At the rev-vdW-DF2 level, AlH<sub>2</sub>(acac) adsorbed on the Rh(111) surface (acac: acetylacetonate) (remark: some starts fell apart, so it may be short-lived) shows a d(Al–C) in the adsorbate of 2.37 Å, a d(Al–O) in the adsorbate of 1.73 Å and a maximum Al–H bond distance in the adsorbate of 1.91 Å.
At the HSE06 + transition-state theory with r2SCAN prefactors level, V_O in a-In-Ga-Zn-O (In:Ga:Zn = 1:3:6) (154-atom model no. 2) (remark: a learned potential made the glass; not checked against measurements; corrected for the glass's own relaxation) shows a log D (base 10, D in cm²/s) for the +2 charge state at 100 °C of -25.3, a log D (base 10, D in cm²/s) for the +2 charge state at 200 °C of -20.1, a log D (base 10, D in cm²/s) for the +2 charge state at 300 °C of -16.7 and a log D (base 10, D in cm²/s) for the +2 charge state at 400 °C of -14.4.
At the PBEsol ΔSCF on r2SCAN geometries level, Mg on Zn's site next to Sn on Zn's site in wurtzite ZnO (space group P63mc) (charge +2, atom: Mg with 4 O at 1.93 to 2.03 Å, part of the defect) (remark: such values missed their lab check, which had only other elements; the frozen core may make Mg's shifts 10 to 20% too large) shows a Mg 2p binding energy minus that of magnesium substituting for zinc in charge state 0 of 0.98 eV.
At the RPBE//rev-vdW-DF2 level, Al(CH<sub>3</sub>)<sub>3</sub>F* → Al(CH<sub>3</sub>)<sub>2</sub>F* + CH<sub>3</sub>* on Al/Ir-terminated IrAl(110) (remark: this method puts whole depositions too far uphill) shows a ΔE<sub>rxn</sub> (species adsorbed separately) of -0.67 eV.
At the r2SCAN+rVV10 level, a Hf atom (in C6H17HfN2O; bonded to 2 N and O, and to 3 O of the surface) of the adsorbed product of the step O-Hf(NEtMe)3* + H2O → O-Hf(NEtMe)2(OH)* + HNEtMe (earlier: Hf(NEtMe)4 binds at O-H and loses NEtMe as HNEtMe) on (001)-oriented monoclinic HfO<sub>2</sub> after surface hydroxylation (7.6 × 10¹⁴ OH/cm² in bridging sites) (adsorbed at an areal density of 0.95/nm²) (remark: the product may have lower forms) shows a r(Hf-N) of 2.07 Å, a r(Hf-O) of 2.09 Å, a shortest Hf(adsorbate)–O(surface) bond length of 2.17 Å, a longest Hf–O bond length to the surface of 2.21 Å and a vertical offset Δz from the highest non-H atom of the pre-adsorption surface of 1.1 Å.
At the r2SCAN+rVV10 level, the reaction Mg* + DME(g) → Mg(DME)* (DME = 1,2-dimethoxyethane) at a top Mg atom (originally bonded to 5 F) on (110) MgF<sub>2</sub> (surface unit cell of 1.58 nm²) (remark: not checked against measurements) shows a reaction energy of the ligand's uptake of -2.12 eV.
According to transition-state theory on HSE06-D3(BJ)//r2SCAN+rVV10, W(CO)6 adsorbed on amorphous Si3N4 with 4.3 NH2 and 4.3 NH per nm² (1.16 nm² cell) (remark: not checked against measurements; one patch of a glass that a learned potential made; the slab has a lower form) has an Arrhenius activation energy of molecular desorption at 250 °C of 0.61 eV, a log10 of the molecular desorption rate constant in s⁻¹ at 150 °C of 9.6, a log10 of the molecular desorption rate constant in s⁻¹ at 250 °C of 11.0, a log10 of the molecular desorption rate constant in s⁻¹ at 350 °C of 11.9 and a log10 of the molecular desorption rate constant in s⁻¹ at 450 °C of 12.6.
At the ωB97X-D3(BJ) level, gaseous ZrCl3(OAc)⁺ (doublet, cation of: (acetato)trichlorozirconium) shows a min. Zr-Cl distance (centre to ligand) of 2.268 Å, a max. central atom-ligand distance d(Zr-Cl) of 2.435 Å, a center-to-ligand Zr-O separation of 2.090 Å, a Cl-Zr-Cl bond angle (min.) of 65 deg, a largest chlorine–zirconium–chlorine bond angle of 115 deg and a min ∠Cl-Zr-O of 97 deg.
According to r2SCAN+rVV10, the reaction Hf-O + NH3 → Hf-NH2 + H-O of one molecule with one Hf-O bond in amorphous HfSiO4 (at one 2.16 Å bond picked as typical, with the attacked Hf bonded to 7 O, and the leaving O to 3 Hf at angles of 90° and 147° to the bond, with the molecule beside it, before it reacts) (remark: a learned potential made the glass; other bonds change too) has a q<sub>Bader</sub>(attacked Hf) of 2.64 e, a net atomic charge of the leaving O from Bader analysis of -1.31 e, a Bader charge of the nitrogen from the molecule of -1.31 e and a partial charge (Bader) on the transferred H of 0.48 e.
According to HSE06 on r2SCAN+rVV10 geometries, layered hexagonal phase of Al<sub>0.67</sub>Sc<sub>0.33</sub>N with a boron cation fraction of 8.33%, constrained to stay flat (in-plane lattice fixed to that of wurtzite (0001) at 0% biaxial strain, one Al<sub>28</sub>Sc<sub>16</sub>B<sub>4</sub>N<sub>48</sub> special quasirandom structure) (remark: this method missed its lab check) has a theoretical VBM–CBM gap (counting any defect levels) of 2.71 eV.
According to r2SCAN+rVV10, P21/c ZrO<sub>2</sub> with 6.25% of the cations replaced by Tb, charge-balanced by O vacancies at 1.56% site concentration (unstressed, disorder represented by a single Zr<sub>30</sub>Tb<sub>2</sub>O<sub>63</sub> quasirandom cell) (remark: not checked against measurements) has a shortest edge length of the pseudo-cubic unit cell of 5.170 Å, a b<sub>pc</sub> (a<sub>pc</sub> ≤ b<sub>pc</sub> ≤ c<sub>pc</sub>) of 5.233 Å and a largest of the three pseudocubic cell lengths of 5.329 Å.
According to r2SCAN + spin-orbit coupling + Boltzmann transport with a constant mean free path, SrPtGe (strontium platinum germanide) (space group P2<sub>1</sub>3, no. 198) (crystal structure from r2SCAN) (remark: the same calculation in r2SCAN missed its lab check) has a 295 K Hall concentration (unsigned, from the mean Hall coefficient) of 0.570 ×10²² cm⁻³ and a ratio of Hall mobility to mean free path (in nm) at 295 K of 2.57 cm2/V·s.
At the GGA-PBEsol level, Pca2₁ ZrO<sub>2</sub> with 6.25% In on cation sites, compensated by vacancies on 1.56% of O sites (unstressed, disorder represented by a single Zr<sub>30</sub>In<sub>2</sub>O<sub>63</sub> quasirandom cell) (remark: not checked against measurements) shows an orientationally averaged ε<sub>∞</sub> of 5.46.
At the ωB97M-V//ωB97X-D3(BJ) level, the gas-phase dissociative ionization e⁻ + [LiH]2 → LiH⁺ (as loosely held pieces) + LiH + 2 e⁻ (remark: not checked against measurements) shows a 0 K thermochemical threshold energy of 9.66 eV.
According to r2SCAN+rVV10, an isolated slab with 6 metal-atom layers built from bulk antipolar Pbca Hf<sub>0.5</sub>Zr<sub>0.5</sub>O<sub>2</sub> in the (001) orientation ((hkl) in the 10.0 × 5.2 × 5.1 Å cell setting, Hf/Zr ordered in alternate planes, in-plane ε<sub>xx</sub> = ε<sub>yy</sub> = -3%, no adsorbates) (remark: this method missed its lab check) has a cation layer 1–2 spacing change vs. bulk (layer 1 at surface, avg. of both sides) of -1.1 %, a cation layer 2–3 spacing change vs. bulk (layer 1 at surface, avg. of both sides) of 0.1 % and a cation layer 3–4 spacing change vs. bulk (layer 1 at surface, avg. of both sides) of -0.1 %.
According to HSE06-D3(BJ)//r2SCAN+rVV10, the reaction O-H* + AlMe2(OiPr) → O-AlMe(OiPr)* + CH4 (first ligand exchange) on amorphous InGaZnO<sub>4</sub> with 6.9 × 10¹⁴ OH groups/cm² (1.16 nm² surface cell) (remark: not checked against measurements; includes a rearrangement of the surface; one patch of a glass that a learned potential made) has a pre-reaction adsorption energy (negative = energetically favorable) of -2.91 eV.